Calculated properties

Formula; Space group; Functional; Result
CoMo2PtSi8; P2/m; DFT-LDA; "density ρ 6.371 g/cm^3; nearest-neighbor distance averaged over all atoms 2.356 Å; unit-cell parameter a 6.466 Å; lattice parameter b 3.676 Å; unit cell dimension c 7.685 Å; conventional-cell β 106.9 deg"
Ti2GeSiO8; C2; DFT (r2SCAN); "density ρ 2.224 g/cm^3; nearest-neighbor distance averaged over all atoms 1.698 Å; unit-cell parameter a 7.835 Å; lattice parameter b 7.930 Å; unit cell dimension c 7.799 Å; conventional-cell β 90.06 deg"
GePb3SSeTe2; Pmm2; DFT (PBE); "density ρ 7.278 g/cm^3; nearest-neighbor distance averaged over all atoms 2.951 Å; unit-cell parameter a 4.351 Å; lattice parameter b 6.220 Å; unit cell dimension c 8.940 Å; average bond length from Pb to its 6 closest atoms 3.152 Å"
AlGa5N6; P31m; DFT (PBEsol); "density ρ 5.669 g/cm^3; nearest-neighbor distance averaged over all atoms 1.923 Å; unit-cell parameter a 5.490 Å; unit cell dimension c 5.157 Å; average bond length from Al to its 4 closest atoms 1.894 Å; average bond length from Ga to its 4 closest atoms 1.948 Å"